Calculated properties

ωB97M-V/C-PCM//B3LYP-D4 predicts that SiH2(OH)-SiH3 + HF2⁻ + NH4⁺ (aqueous Si–Si cleavage, Si cluster model) (associative reaction path, 1 M etchant as a preformed complex, 3 added explicit waters) (remark: this method missed its lab check) has a free energy of the pre-reaction complex with respect to the isolated reactants at 25 °C of 25.6 kJ mol⁻¹, a ΔG for forming the first intermediate, an adduct, from the separate reactants at 25 °C of 18.4 kJ mol⁻¹, a G_rel(TS2) at 25 °C (Si–F bond making, isolated reactants = 0) of 64.6 kJ mol⁻¹, a ΔG(IM2) relative to isolated reactants (adduct, T = 25 °C) of 44.7 kJ mol⁻¹, a relative free energy of TS3 with respect to the isolated reactants (Si-Si bond scission, at 25 °C) of 71.8 kJ mol⁻¹ and a Gibbs energy at 25 °C of the third reaction intermediate (bond broken, new group bonded to the center) minus that of the separated reactants of 44.7 kJ mol⁻¹.
r²SCAN gives AlN (wurtzite), Mg content 16.7% and Hf content 16.7% of cation sites ((0001) film, biaxial strain ε = 0%, one Al32Mg8Hf8N48 quasirandom cell, lowest-lying unconstrained +P to −P path found, 48 f.u.) (remark: not checked against measurements) an activation barrier for ferroelectric switching of 62.0 meV per formula unit.
r2SCAN with semicore states gives an O atom (bonded to 2 In and 1 Ga at 1.88 to 2.16 Å) in In-Ga-Zn oxide (amorphous, 2:3:1 metal atomic ratio) (no defects, quench #4) (remark: such values missed their lab check; a learned potential made the glass) a NQCC C_Q for ¹⁷O of 5.35 MHz.
PBE0-D3(BJ)/SMD//B3LYP-D4 gives the aqueous-phase Si-Si bond-breaking reaction of HF with Si(OH)3-Si(SiH3)2GeH3 (a model compound for SiGe) (3 additional explicit H₂O, etchant at 1 mol L⁻¹, associative reaction path) (remark: this method missed its lab check) a free energy of the pre-reaction complex with respect to the isolated reactants at 25 °C of 13.1 kJ mol⁻¹, a ΔG_TS1 relative to the sum of the isolated reactants (Si–F bond making, T = 25 °C) of 50.6 kJ mol⁻¹, a ΔG for forming the first intermediate, an adduct, from the separate reactants at 25 °C of 36.7 kJ mol⁻¹, a G(TS2) − G(separated reactants) for the Si–Si bond-breaking step at 25 °C of 49.3 kJ mol⁻¹, a Gibbs free energy of the second intermediate (bond cleaved, new group on the central atom) relative to the separated reactants at 25 °C of 30.6 kJ mol⁻¹ and a ΔG of the product complex vs. separated reactants (25 °C) of -82.0 kJ mol⁻¹.
HSE predicts that interstitial O near the interface of amorphous Al2O3 on amorphous InGaZn4O7 (0.7 Å into the amorphous Al2O3 from interface 1, bonded to 1 Al + 3 Zn at charge +1, bonded to 1 Al + 1 Ga + 1 Zn at charge -2) (remark: one site in one model; this method missed its lab check) has a 17O isotropic hyperfine interaction at the main spin-bearing atom, charge state -1 of -32.4 MHz.
r2SCAN ΔSCF on r2SCAN+rVV10 geometries gives a C atom (bonded to 3 H and C; 2.7 Å above the adsorbate-free surface's top heavy atom) of intact adsorbed AlEt3 on clean GaAs(110) surface (coverage = 0.74/nm2) (remark: not checked against measurements; partly dissociated, with a bond stretched by over 18%) a ΔE_B(C 1s) relative to C bound to 3 H and C in the free Al(C2H5)3 molecule of -0.38 eV, an initial-state contribution to the C 1s core-level shift relative to C bonded to 3 H and C in gaseous AlEt3 of 1.23 eV and a ΔBE_final(C 1s) vs. C bonded to 3 H and C in gas-phase TEAL of -1.61 eV.
ωB97M-V//ωB97X-D3(BJ) predicts that gaseous VH(vinyl)3⁻ (rearranged, anion of: hydridotrivinylvanadium) has a 2S+1 (ground state) of 3.
r2SCAN with HSE06 band edges + a polaron self-interaction correction predicts that an Y_Si center in silicon carbodiimide nitride (Aea2, #41) (remark: less sure for a partly filled d or f shell; the host's gap may be too narrow; this method missed its lab check) has a (0/−) thermodynamic transition level above the valence band edge of 1.43 eV and a (0/−) thermodynamic transition level below the conduction band edge of 4.34 eV.